{"formula": "perovskite HoCrO3", "xc": "r²SCAN+U", "remark": "4f moments left out", "net moment [μB/atom]": 0.0}
{"formula": "NiAl2Se4", "sg": "P-3m1, No. 164", "xc": "r²SCAN+rVV10", "net moment [μB/atom]": 0.0}
{"formula": "Na3Au2Sn", "sg": "Fd-3m, No. 227", "xc": "r2SCAN", "net moment [μB/atom]": 0.0}
{"formula": "K16Na16GeO3(TeO3)15", "sg": "P3", "xc": "r2SCAN", "net moment [μB/atom]": 0.0}